Calculated properties

Within HISS, a regular Si-Si bond near the SiO₂/Si(001) interface with an O atom added (depth in a-SiO₂ = 0.2 Å, relative to interface 2) (remark: one site in one model; not checked against measurements) is found to have an oxygen binding energy (positive when bound, relative to the free atom) for a charge-conserving reaction at q = 0 of 6.90 eV, a binding energy E_b with respect to a free O atom (E_F at the Si VBM, E_b > 0 if bound) of 6.90 eV, a binding energy referenced to a single O atom in vacuum (Fermi level midway between the Si VBM and CBM, positive for exothermic binding) of 6.90 eV and a binding energy relative to an isolated O atom with the Fermi level at the Si conduction band minimum (positive = bound) of 6.90 eV.

Within HISS, a C dangling bond (backed by three C, a C on a Si site of the top layer) with added O near the interface of SiO2 on the polar faces of 4H-SiC (model 4) (distance from interface 1 1.1 Å, within 4H-SiC, (0001) Si-face in contact with SiO₂) (remark: one site in one model; the site was built around H, so may be tight; a lower structure may be missing; the defect moves or rebonds away from this site; not checked against measurements) is found to have an oxygen binding energy (positive when bound, relative to the free atom) for a charge-conserving reaction at q = 0 of 4.37 eV and a binding energy with respect to free atomic oxygen for a mid-gap Fermi level in 4H-SiC (positive means favourable) of 4.37 eV.

a Ge dangling bond (backed by two Ge and one O) with added O near the interface of GeO2 on Ge(001) (at a depth of 0.8 Å in the Ge from interface 1) was studied in r2SCAN meta-GGA (remark: one site in one model; the site was built around H, so may be tight; a lower structure may be missing; the passivant also bonds to other atoms; its depth differs with its charge; not checked against measurements), where its oxygen binding energy (positive when bound, relative to the free atom) for a charge-conserving reaction at q = -1 equals 5.23 eV, its binding energy E_b with respect to a free O atom (E_F at the Ge VBM, E_b > 0 if bound) equals 5.18 eV, its binding energy referenced to a single O atom in vacuum (Fermi level midway between the Ge VBM and CBM, positive for exothermic binding) equals 5.23 eV and its binding energy relative to an isolated O atom with the Fermi level at the Ge conduction band minimum (positive = bound) equals 5.23 eV.

Within HISS, a Si dangling bond (backed by two Si and one O) with added O near the interface of HfSiO4 on Si(001) (0.6 Å into the Si from interface 2, the lower (001) face of Si against HfSiO4) (remark: one site in one model; a nearby site is lower; a lower state of another sort isn't counted; the site was built around H, so may be tight; a lower structure may be missing; the passivant also bonds to other atoms; includes a wider rearrangement of the stack; not checked against measurements) is found to have an oxygen binding energy (positive when bound, relative to the free atom) for a charge-conserving reaction at q = -1 of 8.51 eV.

the nitrogen vacancy with added oxygen near the interface between Si₃N₄ and (001) silicon (depth in a-Si₃N₄ = 0.3 Å, relative to interface 1) was studied in HSE06 hybrid DFT (remark: one site in one model; a nearby site is lower; a lower state of another sort isn't counted; the defect moves or rebonds away from this site; includes a wider rearrangement of the stack; its depth differs with its charge; not checked against measurements), where its oxygen binding energy (positive when bound, relative to the free atom) for a charge-conserving reaction at q = +1 equals 10.59 eV and its binding energy E_b with respect to a free O atom (E_F at the Si VBM, E_b > 0 if bound) equals 10.59 eV.

a dangling bond on a Ga atom bonded to three N, with O added, near the interface of Si₃N₄ on the polar orientations of Al₀.₂₅Ga₀.₇₅N (in the Al₀.₂₅Ga₀.₇₅N layer, 0.6 Å from its metal-polar (0001) boundary with Si₃N₄ (interface 1)) was studied in HSE06 hybrid DFT (remark: one site in one model; the site was built around H, so may be tight; a lower structure may be missing; the passivant also bonds to other atoms; not checked against measurements), where its binding energy (BE) relative to gas-phase atomic O (E_F − E_VBM = 0 in Al₀.₂₅Ga₀.₇₅N, positive means bound) equals 1.77 eV and its binding energy relative to an isolated O atom with the Fermi level at midgap of Al₀.₂₅Ga₀.₇₅N (positive = bound) equals 5.49 eV.